{"formula": "zincblende Si0.5Ge0.5", "case": "Fe_Si defect, chemically ordered alloy, most stable configuration at every charge state", "xc": "DFT (r2SCAN)", "remark": "not checked against measurements", "isotropic principal value of the elastic dipole (positive if it expands the crystal) (charge -1, Fermi level at the valence band top) [eV]": 1.5}
{"formula": "Ir(acac)(CO)2* → Ir(acac)(CO)* + CO* on Ir(111) with 7.4 O per nm² preadsorbed", "case": "1.61 nm² cell, acac: acetylacetonate", "xc": "harmonic transition-state theory on r2SCAN+rVV10//rev-vdW-DF2", "remark": "the same calculation in rev-vdW-DF2 missed its lab check on clean surfaces' barriers; may be too fast, as any rise to the separated fragments isn't counted", "log10 of the forward rate constant in s⁻¹ (200 °C)": 6.5, "log10 of the forward rate constant in s⁻¹ (300 °C)": 7.6, "log10 of the forward rate constant in s⁻¹ (400 °C)": 8.4, "log10 of the reaction probability per collision from the gas (300 °C, if the layer doesn't block it)": 0.0}
{"formula": "Mo(110) (clean)", "case": "band of the symmetric N-C stretch of CH3 bonded to N (one mode per cell) at the reacting site before the step NMe2* → NMe* + CH3* (earlier: NMe2 is adsorbed alone), in-plane cell area of 1.1 nm²", "xc": "r2SCAN+rVV10", "mean length of the stretching bonds [Å]": 1.470, "Cartesian force constant between the bond's two atoms (along the bond) [eV/Å²]": 17.6}
{"formula": "h-BN", "sg": "P63/mmc", "case": "B on N's site next to Mg on B's site, at the measured lattice, charge +3, atom: B with 3 N at 1.47 to 1.55 Å, part of the defect", "xc": "r2SCAN ΔSCF", "remark": "such values missed their lab check, which had only other elements; less sure, as charge may have moved towards the hole", "core-level B 1s binding-energy shift (relative to the perfect crystal) [eV]": 4.46, "final-state (screening) part of the B 1s shift (relative to the perfect crystal) [eV]": -0.58}